Computed values

SevenNet-l3i5+D3(BJ) (machine-learned potential) run on Be2Cd5Se2Te5 (R3m, #160) finished: minimum optical phonon frequency ω_min at the Γ point (imaginary modes negative) = 13.84 cm^-1
GFN1-xTB (tight binding) run on ZrTi2VC4 (C2/m), -3.6% biaxial strain in the (001) plane, other dimensions held finished: energy difference ΔE with respect to the unstrained lattice = 54.49 meV per atom, mean in-plane normal stress in the tension-positive convention = -27.80 GPa
HLE17 run on 3R-GaSe, under uniaxial strain of +1.5% in the [11-20] direction finished: hole eff. mass (directional harmonic avg.) = 0.448 m0; vs observed: GaSe (phase not stated): hole mass = 0.5 m_e (density-of-states, approximate value, p-type, Hall constant)
r²SCAN+D3(BJ) run on ReS3SeSn (C2/m, #12) finished: atomic volume = 21 Å³/atom
DFT-PBEsol run on AuGa4Mg5 (R-3m, #166) finished: bulk modulus B0 = 54 GPa
PET-OMat-S (machine-learned potential) run on NbAu6Ni (P4/mmm) finished: bulk modulus B0 = 148 GPa
DFT (r2SCAN) run on NaMnPO5 (P-1) finished: maximum first-shell P–neighbour separation r_max = 1.544 Å
HSE06+D3 run on Ga5H9 (I4mm, #107), under 2 GPa pressure finished: unit cell dimension a = 8.315 Å, volumetric mass density = 3.018 g cm⁻³, mean nearest-neighbor separation = 1.590 Å, shortest Ga–X distance (X in the first shell) = 1.503 Å, maximum first-shell Ga–neighbour separation r_max = 1.526 Å, change in cell volume = -19.04 %